Simulation summary

Task: estimate the r2SCAN+rVV10+SOC result for neutral hydrogen in an interstitial position in ordered ZnSe0.75Te0.25 in Pmm2 (32-atom cell, from the pure elements).
Answer: E_form 2.41 eV

Task: estimate the PBEsol result for a neutral zirconium-site vacancy (3-fold site) in ordered ZrSb0.5As0.25P0.25 in P-3m1 (32-atom cell).
Answer: electronic DOS in a window of about ±0.4 eV centered on the Fermi energy 0.467 states/eV per atom

Task: estimate the PBEsol result for CoAgCu in C2/m.
Answer: formation energy from the elements 0.23 eV/atom

Task: estimate the optPBE-vdW result for Cd2Zn4S2Te3Se in C2.
Answer: calculated E_g 0.00 eV

Task: estimate the r2SCAN result for the Na2TiTeO6 (11-20) surface in R-3 (10.8 Å film).
Answer: electron affinity χ 4.57 eV

Task: estimate the PBEsol result for LaAl3S6 in R3.
Answer: atomic volume 19.0 Å³ per atom

Task: estimate the PET-OMat-S (machine-learned potential) result for the VPd6Cu5 (010) surface in Cmmm (11.7 Å film).
Answer: surface energy γ 1.48 J m-2

Task: estimate the r2SCAN+D3(BJ) result for a tellurium dopant on a sulfur site in Ag2Bi2O2SSe in P4mm (1 in 4).
Answer: substitutional energy 0.73 eV